Task: estimate the HSE06 hybrid DFT result for Bi3Zn2Ba4Sb (space group Cm).
Answer: average distance from Bi to its 2 nearest neighbors 2.990 Å and average distance from Sb to its 2 nearest neighbors 2.825 Å

Task: estimate the DFT (PBEsol) result for Sc2BiSbS4 (space group C2).
Answer: average distance from Bi to its 2 nearest neighbors 2.740 Å and average distance from Sb to its 2 nearest neighbors 2.688 Å